HSE06 predicts that an orthorhombic Co$_{2}$Pt$_{2}$Cu(0 1 0) slab (space group Imm2, no. 44) (film thickness 7.2 Å) has a density of states within about 0.2 eV of the Fermi level of 0.357 states/eV per atom, a spin polarisation near the Fermi level of -24.01 % and a largest spin moment on one atom of 2.331 μB.

r2SCAN+D3(BJ)-ATM predicts that a hexagonal VGe$_{2}$(11-20) slab (space group P6$_{2}$22, no. 180) (film thickness 6.3 Å) has a density of states within about 0.2 eV of the Fermi level of 0.570 states/eV per atom.

r2SCAN+rVV10 gives the (001) surface of ZrNiGe (space group Pnma) (3.6 Å film) a density of states within about 0.2 eV of the Fermi level of 0.849 states/eV per atom.

PBEsol gives the (110) surface of TiTaW2 (space group F-43m) (6.7 Å film) a density of states within about 0.2 eV of the Fermi level of 1.210 states/eV per atom.

PBEsol predicts that a tetragonal ZrNb$_{2}$N(1 0 0) slab (space group P4/nmm, no. 129) (film thickness 8.2 Å) has a density of states within about 0.2 eV of the Fermi level of 0.863 states/eV per atom.

HSE06 gives VRu3 (space group P63/mmc) a density of states within about 0.2 eV of the Fermi level of 1.017 states/eV per atom.

r2SCAN+rVV10 gives a sheet of SiTe (space group P-3m1) (1 layer) a density of states within about 0.2 eV of the Fermi level of 0.097 states/eV per atom.

PBEsol gives Ca3Pd2Au (space group Cmmm) a density of states within about 0.2 eV of the Fermi level of 0.311 states/eV per atom, a shear modulus (Hill average) of 26.51 GPa, a Young's modulus (Hill average) of 69.51 GPa, a Poisson's ratio (Hill average) of 0.311, a longitudinal speed of sound in a polycrystal of 3.767 km/s and a transverse speed of sound in a polycrystal of 1.973 km/s.

LDA predicts that a monoclinic AgZn$_{4}$(0 0 1) slab (space group C2/m, no. 12) (film thickness 11.6 Å) has a density of states within about 0.2 eV of the Fermi level of 0.261 states/eV per atom.

LDA gives the (010) surface of Zr2S3 (space group C2/m) (16.1 Å film) a density of states within about 0.2 eV of the Fermi level of 0.425 states/eV per atom.

AM05 gives a tetragonal Ba$_{4}$CaZn(1 0 1) slab (space group P4/mmm, no. 123) (film thickness 8.0 Å) a density of states within about 0.2 eV of the Fermi level of 1.308 states/eV per atom.

r²SCAN gives the (11-20) surface of CuZnTe2 (space group P3m1) (8.3 Å film) a density of states within about 0.2 eV of the Fermi level of 0.471 states/eV per atom.

r²SCAN gives a rhombohedral Rh(0001) slab (space group R-3m, no. 166) (film thickness 13.1 Å) a density of states within about 0.2 eV of the Fermi level of 1.654 states/eV per atom.

HSE06 gives a cubic ScAuAgGa(1 1 0) slab (space group F-43m, no. 216) (film thickness 4.6 Å) a density of states within about 0.2 eV of the Fermi level of 0.361 states/eV per atom.

HISS gives La6GaSb2 (space group P-62m) a density of states within about 0.2 eV of the Fermi level of 0.941 states/eV per atom.

HSE06+D3(BJ) predicts that a sheet of NbSiSe (space group P4/nmm) (2 layers) has a density of states within about 0.2 eV of the Fermi level of 0.308 states/eV per atom.

HSE06 predicts that the (100) surface of Sr2CuO2ClI (space group I4mm) (7.9 Å film) has a density of states within about 0.2 eV of the Fermi level of 0.128 states/eV per atom.

rVV10 predicts that a 2D sheet of tetragonal MnCoTe$_{2}$ (space group P-4m2, no. 115) (1 layer thick) has a density of states within about 0.2 eV of the Fermi level of 0.733 states/eV per atom.

PBEsol predicts that a hexagonal W$_{2}$Fe$_{3}$P(10-10) slab (space group P6$_{3}$/mmc, no. 194) (film thickness 12.3 Å) has a density of states within about 0.2 eV of the Fermi level of 1.195 states/eV per atom, a spin polarisation near the Fermi level of -15.29 % and a largest spin moment on one atom of 2.140 μB.

LDA predicts that an orthorhombic TiSe(1 1 0) slab (space group Pnma, no. 62) (film thickness 7.5 Å) has a density of states within about 0.2 eV of the Fermi level of 0.892 states/eV per atom.

HSE06 gives IrCoGa2 (space group P4/mmm) a density of states within about 0.2 eV of the Fermi level of 0.203 states/eV per atom, a spin polarisation near the Fermi level of -7.00 % and a largest spin moment on one atom of 1.319 μB.

r²SCAN predicts that tetragonal BaRhIrSn$_{2}$ (space group P4/nmm, no. 129) has a density of states within about 0.2 eV of the Fermi level of 0.706 states/eV per atom.

optB88-vdW predicts that a tetragonal LaSc$_{5}$Rh$_{4}$(1 0 1) slab (space group P4/mmm, no. 123) (film thickness 12.6 Å) (remark: doubtful) has a density of states within about 0.2 eV of the Fermi level of 0.722 states/eV per atom.

PBEsol predicts that a monoclinic SrRh$_{2}$As$_{2}$(0 0 1) slab (space group P2$_{1}$/c, no. 14) (film thickness 8.4 Å) has a density of states within about 0.2 eV of the Fermi level of 0.350 states/eV per atom.

HISS predicts that an orthorhombic RhNi$_{3}$Si$_{2}$(0 1 0) slab (space group Pmc2$_{1}$, no. 26) (film thickness 20.7 Å) has a density of states within about 0.2 eV of the Fermi level of 0.170 states/eV per atom.

r2SCAN+rVV10 gives a tetragonal Hf$_{3}$Mn$_{2}$Pd(1 1 0) slab (space group P4/mmm, no. 123) (film thickness 4.5 Å) a density of states within about 0.2 eV of the Fermi level of 0.737 states/eV per atom, a spin polarisation near the Fermi level of 0.94 % and a largest spin moment on one atom of 3.333 μB.

optPBE-vdW predicts that a tetragonal Ta$_{3}$W$_{4}$Mo(1 1 0) slab (space group P4/mmm, no. 123) (film thickness 11.3 Å) has a density of states within about 0.2 eV of the Fermi level of 0.699 states/eV per atom.

OFR2 gives a tetragonal TaRu$_{3}$Ge$_{2}$(1 0 1) slab (space group P4/mmm, no. 123) (film thickness 11.4 Å) a density of states within about 0.2 eV of the Fermi level of 0.518 states/eV per atom.

r2SCAN+rVV10 predicts that an orthorhombic Ni$_{2}$AgCu$_{5}$(1 1 0) slab (space group Pmm2, no. 25) (film thickness 10.4 Å) has a density of states within about 0.2 eV of the Fermi level of 0.546 states/eV per atom.

r²SCAN gives an orthorhombic Mg$_{4}$La$_{2}$PtAg(0 1 0) slab (space group Amm2, no. 38) (film thickness 6.6 Å) a density of states within about 0.2 eV of the Fermi level of 0.664 states/eV per atom.

r²SCAN gives tetragonal Ti$_{4}$N$_{5}$ (space group I4/m, no. 87) a density of states within about 0.2 eV of the Fermi level of 0.230 states/eV per atom.

r²SCAN predicts that the (110) surface of ZrW4Mo5 (space group P4/mmm) (8.9 Å film) has a density of states within about 0.2 eV of the Fermi level of 0.747 states/eV per atom.